Simulation summary

According to r²SCAN+rVV10, Au on Mo's site in 2H-MoTe2 (P63/mmc) (remark: this charge state isn't settled) has a distance from the Au atom to its nearest neighbour, Te (charge +2) of 2.75 Å, a displacement of the Au atom from the lattice site (charge +2) of 0.03 Å, a distance from the Au atom to its nearest neighbour, Te (charge -2) of 2.63 Å and a displacement of the Au atom from the lattice site (charge -2) of 0.82 Å.
At the LDA on r²SCAN+rVV10 geometries level, a shorted FeCAP made of (001)-oriented Pca21 HfO2 and (111)-oriented, nitrogen-terminated HfN electrodes (abrupt monodomain MFM stack, ferroelectric of 8 cation layers, rs-HfN strained to its lattice, P with respect to cubic fluorite) (remark: the same calculation in HSE06 missed its lab check; the electrode is strained by up to 5.8%; an electrode reconstructed) shows an electron barrier (interface that the polarization points away from) of 2.05 eV, an electron barrier (interface that the polarization points toward) of 2.35 eV, a hole barrier (interface that the polarization points away from) of 2.32 eV and a hole barrier (interface that the polarization points toward) of 2.02 eV.
According to HSE06, interstitial Cu near the interface of SiO2 on Si3N4 (0.5 Å into the amorphous SiO2 from interface 2, bonded to 2 N + 2 O at charge +2, bonded to 1 N + 1 O + 2 Si at charge -1, Fermi level at the VBM of amorphous Si3N4, against fcc Cu) (remark: one site in one model; not converged with the cell's size; a hybrid's energy for a metal is a doubtful reference; not checked against measurements) has a formation energy (charge -1) of 6.13 eV.
According to HSE06, substitutional Ta on the Al site in magnesium aluminum oxide spinel (No. 227) has a distance from the Ta atom to its nearest neighbour, O (charge -1) of 2.17 Å and a displacement of the Ta atom from the lattice site (charge -1) of 0.11 Å.
According to rev-vdW-DF2, the elementary reaction Rh(acac)3(ads) → Rh(CH3C(O)CHC(CH2)O)(acac)2(ads) + H(ads) on the Rh(100) surface (acac: acetylacetonate) (remark: this method missed its lab check) has an activation barrier from the adsorbed reactant of 0.38 eV and an energy of the transition state relative to the gas-phase reactant of -2.48 eV.
According to RPBE on r²SCAN geometries, Sc diffusing by the vacancy mechanism in NiSi (nickel monosilicide) (No. 62) (Ni-substitutional, in a pair with V_Ni, axes chosen so that c > a > b) (remark: not checked against measurements; an upper bound; activation energies built on it missed their lab check) has a migration barrier (along [010]) of 2.18 eV, a upper bound on the migration barrier (in all three dimensions) of 2.80 eV and a top of the highest hop in which the guest moves (above the lowest guest-vacancy pair) of 0.64 eV.
According to r²SCAN+rVV10 on rescaled rev-vdW-DF2 geometries, Ir in place of one Si atom 0.5 Å below the Si/Ti-terminated C54-TiSi2(131) surface (axes a < b < c, Ir relaxes off the site) (remark: the same calculation in rev-vdW-DF2 missed its lab check on pure metals; metastable, as a structure with a displaced host atom lies lower) has a substitution energy (Ir taken from solid Ir, Si returned to solid Si) of -0.33 eV and a segregation energy (from the like site 4.6 Å deep, negative if this site is favored) of -1.37 eV.
At the ωB97X-D3(BJ) level, the ligand redistribution Ti(CH3)Cl3(g) + AlH(CH3)2(g) → TiHCl3(g) + Al(CH3)3(g) shows a reaction entropy at 298 K and 1 bar of -1.6 J/(mol K) and a zero-point contribution to the reaction enthalpy of 0.8 kJ/mol.
At the rev-vdW-DF2//r²SCAN+rVV10 level, the reaction Cu* + Cl* + CNCH3(g) → Cu vacancy + CuCl(CNCH3)(g) at a top Cu atom (originally bonded to 3 Cl) on CuCl (110) surface (simulation cell with a 1.60 nm² cross-section parallel to the surface) (remark: not checked against measurements; the whole slab distorted, so it may not be the real surface) shows an overall reaction energy per atom removed of 0.04 eV.
At the PBEsol level, (Mg, Ge)-codoped w-AlN with Mg on 12.5% and Ge on 12.5% of cation sites (unstressed, one Al36Mg6Ge6N48 SQS, +P to −P along the lowest unconstrained path located, 48 f.u. switched) (remark: not checked against measurements) shows a switching barrier of 78.5 meV per formula unit.
At the r²SCAN+rVV10 level, the band of the Hf-O stretch of O bonded to Hf and Mo (mixed with the Mo-Cl stretch of Cl bonded to Mo; one mode per cell) at the reacting site after the step MoCl5 → MoCl4* + Cl* on bare monoclinic HfO2(-111) (1.3 nm² cell) (remark: not checked against measurements; the product may have lower forms) shows an infrared intensity (per cell, field normal to the surface) of 1.1 km/mol.
According to transition-state theory with Eckart tunneling on r²SCAN-D4//ωB97X-D3(BJ), the gas-phase oxidative addition Rh(hfac)(CO) + N2H4 → Rh(hfac)(NH2)2(CO) (hfac: hexafluoroacetylacetonate) (remark: the same calculation in ωB97M-V missed its lab check on rates; spin-contaminated; may be far slower at low pressure; the pair may be trapped as a complex) has a log10 of the rate constant in cm³ molecule⁻¹ s⁻¹ (100 °C, high-pressure limit) of -11.2, a log10 of the rate constant in cm³ molecule⁻¹ s⁻¹ (200 °C, high-pressure limit) of -11.9, a log10 of the rate constant in cm³ molecule⁻¹ s⁻¹ (300 °C, high-pressure limit) of -12.3 and a log10 of the rate constant in cm³ molecule⁻¹ s⁻¹ (400 °C, high-pressure limit) of -12.6.